Simulation summary

| compound | symmetry | system | functional | remark | atomic volume [A^3/atom] |
|---|---|---|---|---|---|
| TiTa2NbC4 | P4/mmm, No. 123 | - | mBEEF | - | 10.7 |
| CoSiN2 | P63/mmc | - | MACE-MPA-0 (machine-learned potential) | - | 9.7 |
| Ga4Al4TeSe7 | P3m1, No. 156 | - | r2SCAN+D3(BJ)-ATM | - | 25.6 |
| TiMoSi2C4 | P3m1 | - | PET-OMat-S (machine-learned potential) | - | 11.8 |
| NbCu3 | I4/mmm, No. 139 | - | PET-OMat-S (machine-learned potential) | - | 13.5 |
| LaPdO4 | P-1, No. 2 | - | r2SCAN meta-GGA | - | 14.0 |
| CsKLuInCl6 | R3, No. 146 | - | optB88-vdW | - | 32.9 |
| Au4In7Cu | P-43m | - | r2SCAN+SOC | - | 22.5 |
| Mo2SSe2Te | P3m1, No. 156 | - | BEEF-vdW | - | 22.4 |
| Mg2Cu3Sb | P-3m1, No. 164 | - | HSE06 hybrid DFT | - | 16.6 |
| PtNi | R-3m | - | r2SCAN+rVV10 | - | 13.2 |
| Ag4SnBi | P4/mmm, No. 123 | - | r2SCAN meta-GGA | - | 20.9 |
| Cu3BiSe4 | I-42m | - | DFT (PBEsol) | - | 22.8 |
| Ba2AuO3 | Immm, No. 71 | - | DFT (PBEsol) | - | 17.9 |
| antimony phosphide (SbP) | P-3m1, No. 164 | - | HSE06+D3(BJ) | - | 24.2 |
| barium cyanamide (BaCN2) | R-3m, No. 166 | - | PET-OMat-S (machine-learned potential) | - | 21.1 |
| PbSi5 | C2/m, No. 12 | - | DFT-LDA | - | 22.6 |
| B3 beryllium sulfide | - | biaxially strained by -2% in the (110) plane | DFT (PBEsol) | - | 13.8 |
| Cu2Sc2STe3 | C2 | - | r2SCAN+D3(BJ) | - | 22.8 |
| TaCu3 | Fm-3m, No. 225 | - | r2SCAN meta-GGA | - | 13.0 |
| Al2SbBi | I-42d | - | PET-MAD-S 1.6 (machine-learned potential) | - | 30.9 |
| Ba2PtAl2 | R-3m, No. 166 | - | DFT (PBEsol) | - | 32.2 |
| Zr6Al2P | P-62m, No. 189 | - | rMS-RPBEl | - | 20.5 |
| Zr4W | I4/m | - | PET-OMat-S (machine-learned potential) | - | 21.6 |
| Ba2Zn4AlGaSn2 | Amm2, No. 38 | - | HSE06 hybrid DFT | - | 24.3 |
| Cu2In2Sn | P-3m1, No. 164 | - | PET-MAD-S 1.6 (machine-learned potential) | - | 19.9 |
| Ti3RuAl2N2 | P3m1, No. 156 | - | r2SCAN+SOC | - | 13.1 |
| MnCo4Al2In | Pmmm, No. 47 | - | r2SCAN meta-GGA | doubtful | 12.5 |
| BaSr3Li4Sb4 | C2/m, No. 12 | - | DFT (PBEsol) | - | 28.0 |
| La2W4Pb2SiGeC2 | I4mm, No. 107 | - | DFT (PBEsol) | - | 18.2 |
| ZrAuIn | P63/mmc, No. 194 | - | r2SCAN meta-GGA | - | 20.4 |
| CuAgIn | Cc, No. 9 | - | r2SCAN meta-GGA | - | 17.2 |